compound & system & method & remark & formation energy SD over void-adjacent sites (net charge 0) [eV] \\
\hline
interstitial O$_2$ in amorphous In-Zn-O (In:Zn = 2:1) & E$_F$ = E$_{CBM}$, with respect to O$_2$(g) & HISS & a learned potential made the glass; not checked against measurements, and a related check on crystals missed; without dispersion & 0.37 \\
interstitial O$_2$ in amorphous In-Zn-O (In:Zn = 1:2) & E$_F$ = E$_{CBM}$, with respect to O$_2$(g) & DD-PBE0 & a learned potential made the glass; not checked against measurements, and a related check on crystals missed; without dispersion & 0.52 \\